r²SCAN run on V9Mn12InGa2 (space group I4/mmm) finished: volume per atom = 13.9 Å^3/atom
r²SCAN run on Zr₂Co₃Al (space group R3̄m, no. 166) finished: volume per atom = 14.8 Å^3/atom
r²SCAN run on Sr3MgGeP4 (space group Pc) finished: volume per atom = 25.8 Å^3/atom
r²SCAN run on FePtCr₂RhTe₄ (space group P3m1, no. 156) finished: volume per atom = 24.6 Å^3/atom
r²SCAN run on Ta₃AgSi (space group P4/mbm, no. 127) finished: volume per atom = 16.8 Å^3/atom
r²SCAN run on TiFeGa (space group Pnma, no. 62) finished: volume per atom = 14.4 Å^3/atom
r²SCAN run on Ti₂Ru₂Si (space group C2/m, no. 12) finished: volume per atom = 14.2 Å^3/atom
r²SCAN run on IrCuSi₂ (space group P3̄m1, no. 164) finished: volume per atom = 14.2 Å^3/atom
r2SCAN+rVV10 run on TiPt₃Sb₅ (space group P2₁, no. 4) finished: volume per atom = 21.9 Å^3/atom
r²SCAN run on La₂In₃N₅ (space group Pmn2₁, no. 31) finished: volume per atom = 16.9 Å^3/atom
HSE06 run on CsScO₂ (space group Cmce, no. 64) finished: volume per atom = 22.6 Å^3/atom
r2SCAN+rVV10 run on MgRu3Sb3 (space group Pm) finished: volume per atom = 17.9 Å^3/atom
r2SCAN+U run on CrMoF₇ (space group P1̄, no. 2) finished: volume per atom = 13.0 Å^3/atom
r²SCAN run on Cu2AuGe (space group Pmma) finished: volume per atom = 15.8 Å^3/atom
r²SCAN run on Zr₂AgSi (space group I4/mmm, no. 139) finished: volume per atom = 18.7 Å^3/atom
r2SCAN+U+rVV10 run on Mg₂GeSiO₆ (space group I4₁/acd, no. 142), no spin finished: volume per atom = 9.9 Å^3/atom
r²SCAN run on Cs₄CuAlTe₄ (space group I222, no. 23) finished: volume per atom = 42.9 Å^3/atom
r²SCAN run on Cs4SnGe8 (space group Cm) finished: volume per atom = 38.1 Å^3/atom
r²SCAN run on Li₂MgCdHfO₅ (space group C2, no. 5) finished: volume per atom = 10.6 Å^3/atom
r²SCAN run on WRe3C2 (space group P63/mmc) finished: volume per atom = 11.7 Å^3/atom
r²SCAN run on MgNiPd₂ (space group P4/mmm, no. 123) finished: volume per atom = 14.0 Å^3/atom
r²SCAN run on W₂RuC (space group P6₃/mmc, no. 194) finished: volume per atom = 12.7 Å^3/atom
r²SCAN run on LaY₂H₆ (space group Immm, no. 71) finished: volume per atom = 12.8 Å^3/atom
r2SCAN+rVV10 run on Mg₂Be₂ON₂ (space group R3̄m, no. 166) finished: volume per atom = 8.0 Å^3/atom